DFT results

With r2SCAN+rVV10, we obtain for In4LuP5S20 (C2) an e_33,max of 0.31 C/m2, a maximum longitudinal piezoelectric strain coefficient of 7.7 pC/N, a maximum longitudinal piezoelectric voltage coefficient of 84.3 mV m/N, a largest shear component of the piezoelectric tensor d_ij of 24.3 pC/N, a d_h of 0.1 pC/N and a largest squared coupling factor of the longitudinal thickness mode of 1.9 %.
Calculations on O16TiZr7 (P1) with DFT-r2SCAN yield an e_33,max of 3.06 C/m2, a maximum longitudinal piezoelectric strain coefficient of 29.3 pC/N, a maximum longitudinal piezoelectric voltage coefficient of 90.9 mV m/N, a largest shear component of the piezoelectric tensor d_ij of 48.8 pC/N, a d_h of 31.3 pC/N and a largest squared coupling factor of the longitudinal thickness mode of 18.9 %.
With DFT-r2SCAN, we obtain for O5Sr2W (Pna21) an e_33,max of 2.70 C/m2, a maximum longitudinal piezoelectric strain coefficient of 29.6 pC/N, a maximum longitudinal piezoelectric voltage coefficient of 60.4 mV m/N, a largest shear component of the piezoelectric tensor d_ij of 78.6 pC/N, a d_h of 38.3 pC/N and a largest squared coupling factor of the longitudinal thickness mode of 9.5 %.
With DFT-r2SCAN, we obtain for H2Na7O12P3 (Pc) an e_33,max of 0.93 C/m2, a maximum longitudinal piezoelectric strain coefficient of 15.8 pC/N, a maximum longitudinal piezoelectric voltage coefficient of 215.9 mV m/N, a largest shear component of the piezoelectric tensor d_ij of 27.6 pC/N, a d_h of 5.6 pC/N and a largest squared coupling factor of the longitudinal thickness mode of 14.4 %.
Calculations on rhombohedral lead zirconate (R3m) with DFT (LDA) yield an e_33,max of 3.93 C/m2, a maximum longitudinal piezoelectric strain coefficient of 35.1 pC/N, a maximum longitudinal piezoelectric voltage coefficient of 64.3 mV m/N, a largest shear component of the piezoelectric tensor d_ij of 78.1 pC/N, a d_h of 8.1 pC/N and a largest squared coupling factor of the longitudinal thickness mode of 16.2 %.
Calculations on LaO6SnTa (P321) with DFT-PBEsol yield an e_33,max of 0.01 C/m2, a d_h of 0.0 pC/N, a largest squared coupling factor of the longitudinal thickness mode of 0.0 % and a maximum thickness-shear mode (TSM) coupling k² of 0.5 %.
Calculations on NaSnF3 (sodium trifluorostannate) (R3c) with DFT-PBEsol yield an e_33,max of 1.05 C/m2, a maximum longitudinal piezoelectric strain coefficient of 95.6 pC/N, a maximum longitudinal piezoelectric voltage coefficient of 592.2 mV m/N, a largest shear component of the piezoelectric tensor d_ij of 176.7 pC/N, a d_h of 47.3 pC/N and a largest squared coupling factor of the longitudinal thickness mode of 44.1 %.
With DFT-PBEsol, we obtain for BaGa2O4 (barium gallate) (I-4) an e_33,max of 0.55 C/m2, a maximum longitudinal piezoelectric strain coefficient of 11.2 pC/N, a maximum longitudinal piezoelectric voltage coefficient of 119.2 mV m/N, a largest shear component of the piezoelectric tensor d_ij of 31.2 pC/N, a d_h of 0.0 pC/N and a largest squared coupling factor of the longitudinal thickness mode of 3.7 %.
With DFT-PBEsol, we obtain for Na3SbS4 (I-43m) an e_33,max of 0.97 C/m2, a d_h of 0.0 pC/N and a largest squared coupling factor of the longitudinal thickness mode of 22.1 %.